Calculated properties

a 5-atom Cu cluster on bare TiN(111), ending in Ti, lowest form found, unreacted with the surface
functional: RPBE
remark: the same calculation in r2SCAN+rVV10 missed its lab check; a larger cell may hold a lower, longer shape; the program warned about an electronic state; the slab's magnetism may be an artefact
energy to detach one atom as an isolated adatom: 0.22 eV

a 4-atom Al cluster on monolayer MoS2, lowest form found, unreacted with the surface
functional: PBEsol
remark: the same calculation in r2SCAN+rVV10 missed its lab check; the program warned about an electronic state
energy to detach one atom as an isolated adatom: 1.45 eV

Mn_3 cluster on monolayer WS2, lowest form found, unreacted with the surface
functional: r²SCAN+rVV10
remark: this method missed its lab check; rests on an intact structure that is metastable against reacting with the surface
energy to detach one atom as an isolated adatom: 1.42 eV

a 4-atom Pt cluster on Ru(0001), with a quarter layer of O in hcp hollows (2×2), lowest form found, unreacted with the surface
functional: r²SCAN+rVV10
remark: this method missed its lab check; a larger cell may hold a lower, longer shape; rests on an intact structure that is metastable against reacting with the surface; the program warned about an electronic state; the slab's magnetism may be an artefact
energy to detach one atom as an isolated adatom: 0.51 eV